Task: estimate the HISS result for the complex formed by a substitutional fluorine impurity at the oxygen site and a substitutional carbon impurity at the silicon site (F_{O}–C_{Si}) in quartz (silica) (P3₂21, #154) (total magnetic moment 0 μB for q = +1 and 1 μB for q = 0, metastable configuration at q = 0) (remark: such barriers missed their lab check, and real ones can be far lower).
Answer: classical hole capture barrier at charge 0 from the configuration coordinate diagram 1.21 eV and Eb (Marcus), hole capture, q = 0 1.23 eV

Q: What does DFT (r2SCAN) give for interstitial C diffusion along the (011) twin boundary in C54-type TiSi₂ (a < b < c) (remark: not checked against measurements)?
A: The migration activation energy Ea,m parallel to [100] is 1.03 eV, the migration activation energy Ea,m parallel to [011̄] is 0.97 eV, the lowest-direction migration energy relative to bulk is -0.01 eV and the migration barrier in the easiest direction minus the bulk's, plus the segregation energy is -0.14 eV.